formula	symmetry	case	theory	remark	Nb-rich equilibrium activation enthalpy of diffusion via V_Al, with its most stable site as the zero of energy [eV]	activation energy for Al-vacancy-mediated diffusion at equilibrium under Al-rich conditions, referenced to the most stable site [eV]
NbAl3	I4/mmm	dissolved Zr, rich limits set by the pure elements or spontaneous vacancies, ignoring other compounds	RPBE on r²SCAN geometries	the same calculation in r2SCAN missed its lab check	2.92	5.71